DFT results

Q: What does r2SCAN+rVV10 give for a cluster of 5 iron atoms on an octahedrally coordinated (1T) HfS₂ monolayer (energetically best mounded or standing shape)?
A: The shortest Fe-Fe distance within the cluster is 2.34 Å, the shortest distance to a surface S atom is 2.23 Å, the net Bader charge on the cluster is 1.71 e, the net Hirshfeld spin moment on the cluster is 13.3 μB and the adhesion energy against the free cluster frozen in this shape (positive if bound) is 6.75 eV.

Task: estimate the DFT (r2SCAN) result for an O atom (bonded to 1 In and 3 Zn; 2.93 Å from the defect) at an O vacancy holding one H (charge +1; as H on metal; the missing O was bonded to 2 In and 1 Zn; nearest metals Zn at 1.8 Å, In at 2.0 Å, In at 2.3 Å, In at 3.2 Å and Zn at 3.5 Å) in amorphous In-Zn oxide (In:Zn = 1:2) (remark: not checked against measurements; a learned potential made the glass; without the cell's charged background, about 0.2 eV higher per unit of positive charge; with the core hole its sign may differ).
Answer: initial-state O 1s binding-energy shift (relative to its element's mean in the defect-free film) -0.41 eV and initial-state O 1s binding-energy shift (relative to the same atom without the defect) 0.10 eV

Q: What does hybrid DFT (HSE06) give for Ge on Y's site next to Si on Y's site in cubic Y2O3 [Ia-3] (charge +1, spin 1/2, on the Y site with 6 O at a mean 2.28 Å and the Y site with 6 O at a mean 2.28 Å, about C1 symmetry) (remark: this charge is never the stable one)?
A: The net spin on all the Ge atoms is 0.50 electrons, the net spin on all the O atoms is 0.47 electrons, the net spin on all the Si atoms is 0.00 electrons and the net spin on all the Y atoms is 0.03 electrons.

Task: estimate the DFT (r2SCAN) result for an O atom (bonded to 1 In and 3 Zn; 3.10 Å from the defect) at an O vacancy with one H 2.8 Å away (charge -1; as H on metal; the missing O was bonded to 1 In, 1 Ga and 2 Zn; the metals nearest to the vacant site are Ga at 1.5 Å, In at 1.8 Å, Zn at 2.7 Å, Zn at 2.9 Å and Zn at 3.0 Å) in a-InGaZnO (In:Ga:Zn = 3:1:2) (remark: not checked against measurements; a learned potential made the glass; it may ionize in a larger cell; metals trap two of the electrons, and in HSE06 such forms are almost never as stable as charge +1; without the cell's charged background, about 0.2 eV higher per unit of positive charge; with the core hole its sign may differ).
Answer: initial-state O 1s binding-energy shift (relative to its element's mean in the defect-free film) 0.31 eV and initial-state O 1s binding-energy shift (relative to the same atom without the defect) 0.14 eV

Q: What does PBEsol on r2SCAN geometries give for a Zn substitutional on Al (Zn_Al) in AlMo₃ [Pm3̄n, cubic] (remark: not checked against measurements)?
A: The solution energy (against bulk Zn and bulk Al) is 0.89 eV.

Q: What does DFT (r2SCAN) give for a Zn atom (bonded to 4 O; 2.92 Å from the defect) at an O vacancy with one H 2.1 Å away (charge -1; as H on metal; the missing O was bonded to 2 In and 2 Zn; the metals nearest to the vacant site are Zn at 1.7 Å, In at 2.0 Å, Zn at 2.3 Å, In at 2.6 Å and Zn at 2.6 Å) in amorphous In-Zn oxide (In:Zn = 1:3) (remark: not checked against measurements; a learned potential made the glass; it may ionize in a larger cell; metals trap two of the electrons, and in HSE06 such forms are almost never as stable as charge +1; without the cell's charged background, about 0.2 eV higher per unit of positive charge; with the core hole its sign may differ)?
A: The initial-state Zn 1s binding-energy shift (relative to its element's mean in the defect-free film) is -0.04 eV and the initial-state Zn 1s binding-energy shift (relative to the same atom without the defect) is -0.14 eV.

Task: estimate the ωB97M-V//ωB97X-D3(BJ) result for gaseous NbO(OH)(OiPr) (name: hydroxo(isopropoxo)oxoniobium) (remark: not checked against measurements).
Answer: adiabatic electron affinity 0.93 eV

Q: What does HSE06 on r2SCAN+rVV10 geometries give for (Mg, Nb) co-doped monoclinic HfO₂ (P21/c) with 6.25% Mg and 12.5% Nb on the cation sites (stress-free, Hf₂₆Nb₄Mg₂O₆₄ SQS supercell, one configuration) (remark: not checked against measurements)?
A: The energy relative to the polar Pca21 phase is -81.8 meV per formula unit.

Q: What does hybrid DFT (HSE06) give for interstitial F in amorphous In-Ga-Zn oxide (In:Ga:Zn = 2:1:2) (mean over 4 sites with 2 In + 1 Zn around the defect's anion) (remark: a learned potential made the glass; not checked against measurements; a lower hop is often missed; one hop doesn't show how mobile it is)?
A: The lowest single-hop barrier (charge -1, F moves to another place) is 0.85 eV.

Q: What does r2SCAN on r2SCAN+rVV10 geometries give for the reaction Si-Si + CH3OH → Si-OCH3 + H-Si of one molecule with one Si-Si bond in a-Si:H (10% H, H₁₂Si₁₀₈ cell) (at the bond with the lowest-energy activated complex found) (remark: barely checked against measurements; a learned potential made the glass; probably about 0.2 eV too low, to judge by coupled cluster on molecules; includes the molecule's move from another atom, where it may react more easily)?
A: The activation barrier (from the molecule's lowest state beside the bond) is 0.98 eV.

Task: estimate the PBE0-D3(BJ)//ωB97X-D3(BJ) result for gas-phase ligand exchange between HfF₄ and SiCl(CH₃)₃ to form HfClF₃ and SiF(CH₃)₃ (remark: not checked against measurements).
Answer: reaction enthalpy at 298 K -15.0 kJ/mol

Task: estimate the r2SCAN+rVV10//rev-vdW-DF2 result for AlH(CH3) adsorbed on Al/Ir-terminated IrAl(110) precovered with 2.9 PF3 per nm² (1.02 nm² cell) (remark: the same calculation in rev-vdW-DF2 missed its lab check on clean surfaces; a bond is so stretched that an adsorbate may be little more than its pieces).
Answer: formation energy (against Al(s) and CH4(g)) -1.99 eV and change in adsorption energy from the clean surface (positive if weaker) 0.13 eV

Q: What does HISS give for model 2 of the a-HfO₂/a-SiO₂ interface with a nearby O vacancy and added H (1.0 Å deep in a-HfO₂, measured from interface 1) (remark: one site in one model; shallow levels aren't counted; the passivant doesn't stay bonded at the defect; a nearby site is lower; a lower state of another sort isn't counted; its depth differs with its charge)?
A: The stable charge with the Fermi level at the VBM of amorphous HfO2 is 3 e and the stable charge with the Fermi level at the CBM of amorphous HfO2 is 1 e.

Q: What does PBE0-D3(BJ)//ωB97X-D3(BJ) give for the gas-phase dissociative ionization e⁻ + SnF(hmds) → Sn(hmds) + F⁺ + 2 e⁻ (hmds: bis(trimethylsilyl)amido) (remark: not checked against measurements)?
A: The thermochemical threshold energy at 0 K is 22.54 eV.

Q: What does DFT (r2SCAN) give for an interstitial W atom (Wᵢ) in sapphire (Al₂O₃) (overall spin moment 1 μB when the defect charge is -1, 0 μB when it is -2) (remark: one charge is never the lowest (negative U); such values missed their lab check)?
A: The relaxation energy (charge -1, from the geometry of charge -2) is 1.08 eV, the Huang Rhys factor (charge -1, from the geometry of charge -2) is 16, the effective phonon energy (charge -1, along the -1/-2 configuration coordinate) is 57 meV, the relaxation energy (charge -2, from the geometry of charge -1) is 1.06 eV, the Huang Rhys factor (charge -2, from the geometry of charge -1) is 16 and the effective phonon energy (charge -2, along the -1/-2 configuration coordinate) is 56 meV.

Q: What does ωB97M-V/SMD//B3LYP-D4 give for TaO(OH)₂-OTaO(OH)₂ + NH₂OH(aq) (Ta–O cleavage, attack via the etchant's O, Ta₂O₅ cluster model) (3 extra explicit H2O, [etchant] = 1 M, incoming ligand coordinates to the metal first) (remark: this method missed its lab check; the metal has fewer neighbors than in many solids, so may react far more easily than its film; the metal may hold too few waters; ωB97M-V's barriers on metals are below measured ones; forms with a further bridge, which can be much lower, were left out)?
A: The Gibbs energy barrier at 25 °C (largest rise from the reactants or any minimum reached first) is 63.1 kJ/mol and the log10 of the Eyring rate per bond in s⁻¹ (25 °C, 1 mol/L of etchant) is 1.7.

Task: estimate the harmonic transition-state theory on rev-vdW-DF2 result for the formation of 2 NH₂* from N₂H₄* on Ru(0001) at a precoverage of 2.0 CH₂CHCHCH₂ nm⁻² (supercell area of 1.02 nm²) (remark: this method missed its lab check on clean surfaces' barriers).
Answer: log10 of the forward rate constant in s⁻¹ (200 °C) 9.5, log10 of the forward rate constant in s⁻¹ (300 °C) 10.2, log10 of the forward rate constant in s⁻¹ (400 °C) 10.6 and log10 of the backward rate constant in s⁻¹ (300 °C, per site at unit coverages) -7.2

Q: What does r2SCAN+rVV10 with PBEsol's Born charges and ε∞ give for the 8-formula-unit SrTiO₃ perovskite supercell with 1 Ca substituted for Sr and 1 Zr for Ti (single stress-free SQS, space group P1, pseudocubic axes a ≤ b ≤ c, single-domain response at 0 K and constant strain) (remark: this method missed its lab check; the perovskite cell's tilts and polarity may come from its cation order; the cell is polar, so this may be a frozen ferroelectric's response; omits the quantum motion that keeps real SrTiO3 non-polar)?
A: The mean static permittivity is 108, the static permittivity along a is 110, the static permittivity along b is 136 and the static permittivity along c is 80.0.

Q: What does hybrid DFT (HSE06) give for a S–H defect pair (S_O–Hᵢ) in beta-Ga₂O₃ (3-coordinate O site, mean O–Ga bond length 1.91 Å, spin-only moments 1 μB (charge +2) and 0 μB (charge +1)) (remark: one charge is never the lowest (negative U); the pair isn't bound at some charges; from an extrapolated curve; such barriers missed their lab check, and real ones can be far lower)?
A: The classical capture barrier from the configuration-coordinate curves (electron capture at charge +2) is 0.83 eV.

Task: estimate the r2SCAN+rVV10 result for Mn/Ni(111) (single adatom, 1.5% biaxial compression) (remark: this method missed its lab check on metal adatoms).
Answer: adsorption energy from the free atom (negative if bound) -3.421 eV

Q: What does RPBE//rev-vdW-DF2 give for CH₃CHCHC(CH₃)O* → CH₃CCHC(CH₃)O* + H* on the Al-terminated NiAl(100) surface?
A: The activation barrier from the adsorbed reactant is 1.13 eV and the energy of the transition state relative to the gas-phase reactant is -0.97 eV.

Q: What does PBEsol on HSE06 geometries give for Ge on Ga's site next to interstitial F in wurtzite GaN [P63mc] (charge +1, spin 1/2, about C1 symmetry, nucleus: Ga with 4 N at 1.95 to 1.97 Å, 2.65 Å from the atom with the most spin) (remark: this charge is never the stable one; the isotropic part lacks core polarization)?
A: The isotropic ⁶⁹Ga hyperfine coupling a is -18.7 MHz and the axial ⁶⁹Ga hyperfine coupling b (A∥ = a + 2b) is 1.06 MHz.

Task: estimate the hybrid DFT (HSE06) result for V_O+S near the interface of Al₂O₃ and As-terminated In₀.₅Ga₀.₅As(001) (interface 1 (upper In₀.₅Ga₀.₅As(001), As-terminated, against Al₂O₃) + 1.0 Å into a-Al₂O₃) (remark: one site in one model).
Answer: net spin moment (charge state 0) 0.00 μB, length of the S atom's shortest bond, to Al (charge state 0) 2.192 Å and intrinsic atomic orbital (IAO) charge of the S atom (charge state 0) -0.43 e

Task: estimate the HSE06 on r2SCAN geometries result for an O atom (bonded to 2 Ga and 1 Zn; 3.16 Å from the defect) at an O vacancy (charge +2; the missing O was bonded to 2 Ga and 1 Zn; nearest metals Ga at 2.0 Å, Ga at 2.1 Å, Zn at 2.1 Å, Ga at 2.2 Å and Ga at 3.2 Å) in a-GaZnO (Ga:Zn = 1:1) (remark: such values missed their lab check; a learned potential made the glass; includes a lasting rearrangement of the glass).
Answer: quadrupole coupling C_Q of ¹⁷O 5.28 MHz